LAK ΔSCF on r²SCAN geometries predicts that the nearest metal to an H on metal at an O vacancy holding one H (charge +1) in low-density amorphous structure of InGaZnO₄ at 4.75 grams per cubic centimetre (remark: not checked against measurements; a learned potential made the glass; without the cell's charged background, about 0.2 eV higher per unit of positive charge) has a Zn 2p XPS binding-energy shift from the element's average in the defect-free film (mean over 4 Zn-occupied sites) of 0.29 eV, a ΔEB(Zn 2p) relative to the Zn average in the defect-free film (minimum of 4 Zn sites) of -0.03 eV and a XPS binding-energy shift of Zn 2p from the zinc average in the defect-free film (highest value among 4 sites where the probed atom is Zn) of 0.61 eV.